Computed values

With r2SCAN, we obtain for orthorhombic Hf₄Nb₄AlIn in Cmmm, orthorhombic a mass per unit volume of 10.34 g/cm^3, a mean nearest-neighbor separation of 2.914 Å, a lattice parameter along the a axis of 4.832 Å, a unit-cell edge length b of 16.88 Å, a cell length c of 4.832 Å and a mean Al-site bond distance (CN = 8) of 2.997 Å.

In the lab, H2 (solid, P63/mmc) at ambient pressure shows a density of 86.79 kg/m³ (13.947 K, at the triple point). With HSE06+D3, we obtain for hexagonal H (hydrogen) in P6₃/mmc, hexagonal (at a pressure of 4 GPa) a mass per unit volume of 0.257 g/cm^3, a mean nearest-neighbor separation of 0.741 Å, a minimum first-shell coordination distance d_min of H of 0.741 Å and a distance from H to its farthest first-shell neighbor of 0.741 Å.

With r2SCAN, we obtain for KRbRuO2Cl4 in I-4m2 a mass per unit volume of 2.966 g/cm^3, a mean nearest-neighbor separation of 2.386 Å, a lattice parameter along the a axis of 7.123 Å, a cell length c of 8.816 Å, an average distance between Rb and its 12 nearest neighbours of 3.431 Å and an average distance between K and its 12 nearest neighbours of 3.431 Å.

With r2SCAN, we obtain for Cu2CaSnSSe3 in Cm a mass per unit volume of 4.645 g/cm^3, a mean nearest-neighbor separation of 2.431 Å, a lattice parameter along the a axis of 8.701 Å, a unit-cell edge length b of 8.485 Å, a cell length c of 6.869 Å and a ∠(a, c) of the conventional cell of 128.5 degrees.